Crystal, Symmetry, Method, Result
SrP₃, C2/m, r²SCAN, percent change in lattice parameter a per 1% change in volume 0.18; relative change in lattice constant b (%) for a volume expansion of 1% 0.32; per cent change in c-axis length for a unit-cell volume change of 1 per cent 0.50
FeIn₂AlO₆, R3, r²SCAN+U and HSE06, frequency of the strongest IR mode 480 1/cm; maximum IR mode intensity 2160 km/mol; ΣI_IR 8464 km/mol; frequency of the highest polar LO mode 701 1/cm